Calculated properties

Ge5S2Se3 (C2/m) | MACE-MPA-0 (machine-learned potential) (remark: without LO-TO splitting) | ω$_{max}$(Γ) 194 cm⁻¹
cubic NbNiSi (F$\bar{4}$3m) | DFT (PBE) (remark: without LO-TO splitting) | ω$_{max}$(Γ) 298 cm⁻¹
BAlSb2 (P-4m2), +2.4% uniaxial strain along [110] | DFT (PBE) (remark: without LO-TO splitting) | ω$_{max}$(Γ) 501 cm⁻¹
rock-salt SrTe (Fm-3m), +1.2% uniaxial strain along [001] | DFT (PBE) (remark: without LO-TO splitting) | ω$_{max}$(Γ) 113 cm⁻¹
tetragonal LaBi$_2$O$_4$Cl (P4/mmm) | PET-OMat-S (machine-learned potential) (remark: without LO-TO splitting) | ω$_{max}$(Γ) 518 cm⁻¹
AlCu (P4/mmm), -1.5% uniaxial strain along [110] | DFT (PBEsol) (remark: without LO-TO splitting) | ω$_{max}$(Γ) 266 cm⁻¹
tetragonal LiBi (P4/mmm) | MACE-MPA-0 (machine-learned potential) (remark: without LO-TO splitting) | ω$_{max}$(Γ) 236 cm⁻¹
KCuTiN2 (P-4m2), -0.5% biaxial strain in the (001) plane | DFT (PBEsol) (remark: without LO-TO splitting) | ω$_{max}$(Γ) 548 cm⁻¹
rhombohedral Al$_2$CS (R3m) | PET-OMAD-S (machine-learned potential) (remark: without LO-TO splitting) | ω$_{max}$(Γ) 727 cm⁻¹
RbPbF3 (Pm-3m), at 2 GPa | DFT-LDA (remark: doubtful; without LO-TO splitting) | ω$_{max}$(Γ) 254 cm⁻¹
SnSe, ultrathin sheet, +4.8% in-plane biaxial strain | r2SCAN meta-GGA (remark: without LO-TO splitting) | ω$_{max}$(Γ) 213 cm⁻¹
monoclinic LiAgMgTe$_2$ (C2/m) | PET-OMat-S (machine-learned potential) (remark: without LO-TO splitting) | ω$_{max}$(Γ) 281 cm⁻¹
tetragonal CsRbPb$_2$I$_6$ (P4/mmm) | PET-MAD-S 1.6 (machine-learned potential) (remark: without LO-TO splitting) | ω$_{max}$(Γ) 123 cm⁻¹
Pb3SnSTe3 (P4/mmm) | DFT (PBEsol) (remark: without LO-TO splitting) | ω$_{max}$(Γ) 170 cm⁻¹
L10 FeNi (P4/mmm), +1% biaxial strain in the (001) plane | AM05 (remark: without LO-TO splitting) | ω$_{max}$(Γ) 307 cm⁻¹
HfBiCl, ultrathin sheet, +2% in-plane biaxial strain | PET-OMat-S (machine-learned potential) (remark: without LO-TO splitting) | ω$_{max}$(Γ) 263 cm⁻¹